DFT results

the gas-phase DEA reaction IrF$_2$(NH$_2$) + e⁻ → IrF(NH$_2$) + F⁻ was studied in PBE0-D3(BJ)//ωB97X-D3(BJ) (remark: not checked against measurements; a ground state's spin is unsure), where its 0 K thermochemical limit for the reaction equals 0.55 eV. Within PBE0-D3(BJ), gaseous NiCl2(NH2Me) is found to have an energy of the BS singlet above the triplet of 39.2 kJ/mol. the aqueous conversion of [Mn(C6H4N3)(H2O)5]⁺ (octahedral, sextet, ligand bound by 1 ring N) to [Mn(C6H4N3)(H2O)4]⁺ (trigonal bipyramidal, sextet, ligand bound by 1 ring N) (balanced by liquid water; ligand, in any protonation state: benzotriazole) was studied in LC-ωPBE-D3(BJ)/SMD//B3LYP-D4 with no outer waters (remark: not checked against measurements; a structure keeps a stray imaginary mode), where its standard Gibbs energy change (ΔG°, 25 °C) equals 6.4 kJ/mol. breaking of the W–O bond in the WO$_3$ model compound WO$_2$(OH)-OWO$_2$OH by ethanoic acid under aqueous conditions (plus 3 explicit H2O, etchant conc. 1 M, route beginning with attachment of the incoming group to the metal) was studied in r²SCAN-D4/SMD//B3LYP-D4 (remark: this method missed its lab check; includes the metal's uptake of water; the metal may hold too few waters; forms with a further bridge, which can be much lower, were left out), where its Gibbs free energy of association of the separated reactants into the reactant complex at 25 °C equals -37.4 kJ/mol, its G(TS1) − G(separated reactants) for W–O formation at 25 °C equals -1.9 kJ/mol, its Gibbs free energy of the first intermediate (bond intact, new non-water ligand on the metal) relative to the separated reactants at 25 °C equals -35.3 kJ/mol, its Gibbs free energy change from the isolated reactants to the second transition state (hydrogen transfer) at 25 °C equals -14.2 kJ/mol, its relative Gibbs energy ΔG of INT2 (bond uncleaved, incoming non-water group bound to the metal, 25 °C, separated reactants as zero) equals -10.7 kJ/mol and its G$_{rel}$ of the product complex (25 °C, reference: infinitely separated reactants) equals -3.0 kJ/mol. Within rev-vdW-DF2, H(ads) on Si-precovered, Si-terminated C54-TiSi$_2$(111) (15.4 Si adatoms per nm²) (slab cell with a surface area of 1.82 nm²) (remark: the surface itself rearranges; the layer rearranges into a lower form than its reference; the layer is metastable) is found to have a shortest interfacial H–Si bond, adsorbate H to surface Si of 1.50 angstrom. The ligand transfer F* + SiCl4 → Cl* + SiFCl3, which hands Cl to a top Hf atom (originally bonded to 5 F and 3 O; already with 2 Cl in place of as many F; already 2.8 Å from its original site) on fluorinated monoclinic HfO2(-111), with 18.3 F per nm² (1.31 nm² cell) was studied in r²SCAN+rVV10 (remark: other bonds change too; the starting surface has a lower form; the surface is metastable, as it has a lower form), where its Cl-Hf distance of the newly formed bond in the product equals 2.34 angstrom. Within LC-ωPBE-D3(BJ)/SMD//B3LYP-D4, the aqueous cleavage of the Hf-O bond of Hf(OH)3-OZr(OH)3 (a cluster model of doped or mixed HfO2) by OH⁻ (hydrolysis in 1 M etchant with 3 extra explicit solvent waters) (remark: this method missed its lab check; the change with temperature is unreliable; the metal has fewer neighbors than in many solids, so may react far more easily than its film; the metal may hold too few waters; ωB97M-V's barriers on metals are below measured ones; forms with a further bridge, which can be much lower, were left out) is found to have a lg(k/s⁻¹) per bond from Eyring theory at 80 °C and c(etchant) = 1 mol/L of 5.0. The reaction Ru(PhEt)(Et-chd) → Ru(PhEt)* + Et-chd (with further changes of bonds; Ru(PhEt)(Et-chd) = (1-ethyl-1,4-cyclohexadiene)(ethylbenzene)ruthenium) on amorphous SiO$_2$ with 4.1×10¹⁴ OH/cm² (in-plane cell area 1.45 nm²) was studied in HSE06-D3(BJ)//r²SCAN+rVV10 (remark: not checked against measurements; one patch of a glass that a learned potential made; other bonds change too; the slab has a lower form), where its E(separated products) − E(separated reactants) equals 0.71 eV. Reacted AlCl3 (split into AlCl2 (on Al and N) and Cl (on Al)) on pristine AlN(10-10) (1.08 nm⁻² coverage) was studied in r²SCAN on r²SCAN+rVV10 geometries (remark: other products may be lower), where its change in vacuum level on adsorption (after minus before) equals 0.44 eV. O on F's site next to interstitial H in CaF2 (space group Fm-3m) (in its lowest form at each charge) was studied in DFT-r2SCAN (remark: not checked against measurements), where its lowest principal elastic dipole moment at charge 0 (positive sign: defect expands the lattice) equals 0.7 eV, its intermediate eigenvalue of the elastic dipole tensor in charge state 0 (positive for lattice expansion) equals 3.1 eV and its highest principal component of the elastic dipole tensor, P$_{max}$ (charge state 0, positive for expansion of the host) equals 3.1 eV. polar o-Hf$_{0.5}$Zr$_{0.5}$O$_2$ with 3.12% of the cations replaced by Sr and 1.56% of the O sites left vacant as compensation (unstressed, disorder represented by a single Zr$_{16}$Hf$_{15}$SrO$_{63}$ quasirandom cell) was studied in DFT-PBEsol, where its average clamped static dielectric constant equals 24.5, its low-frequency dielectric constant along [100], the long axis, at constant strain equals 21.5, its ε$_{22}$^S (static) equals 26.2 and its ε$_{33}$^S (static, polar axis c) equals 25.7. H interstitial in low-density amorphous InGaZnO$_4$ (4.75 g/cm³) (defect of charge -1, H–Zn/In/In bond distances 1.72/2.20/2.21 Å, distance from H to the closest O atom 2.37 Å) was studied in DFT-r2SCAN (remark: a learned potential made the glass; this method's wavenumbers just missed their lab check), where its maximum harmonic vibrational wavenumber of H equals 1331 cm^-1 and its Q$_B$(H) equals -0.48 e. the gas-phase reaction Al(dmap)Cl2 → Al(CH3)Cl2 + CH3N(CH3)CH2CHO (dmap: 1-dimethylamino-2-propoxide) was studied in CCSD(T)//PBE0-D3(BJ) (remark: not checked against measurements), where its enthalpy change for the reaction at 298 K equals 306.8 kJ/mol. Within transition-state theory on optB88-vdW//r²SCAN+rVV10, the reaction MoCl5 → MoCl4* + Cl* at a full inhibitor layer of pyrrole (bound by pyrrole → C4H4N* + ½ H2; 4.6 per nm²) on clean (110) surface of molybdenum (lateral cell area 1.54 nm², under 10 Pa of gas) (remark: not checked against measurements; each molecule is taken to wait as the bound ion; from a constrained structure, not a true saddle; the adsorbed precursor is ionized, so this holds only at about one per cell; the inhibitors move aside, over an unknown barrier; the product can fall back, so it assumes a further step that takes 1 s; the top may be a constrained point on the way into the layer; with estimated vibrations) is found to have a base-10 logarithm of the per-site net rate in s⁻¹ at 250 °C, assuming no competing reactions of -4.1, a base-10 logarithm of the per-site net rate in s⁻¹ at 400 °C, assuming no competing reactions of -2.4 and a base-10 logarithm of the per-site net rate in s⁻¹ at 550 °C, assuming no competing reactions of -3.1. orthorhombic ScGe (space group Cmcm, orthorhombic) (DFT-r2SCAN optimised structure, c$_0$ < a$_0$ < b$_0$) was studied in r²SCAN with spin–orbit coupling, where its average Fermi velocity equals 5.12 ×10⁵ m/s. Within PBE0-D3(BJ)//ωB97X-D3(BJ), the gas-phase dissociative electron attachment e⁻ + GeHCl → GeCl + H⁻ (remark: not checked against measurements) is found to have a 0 K thermochemical limit for the reaction of 2.09 eV.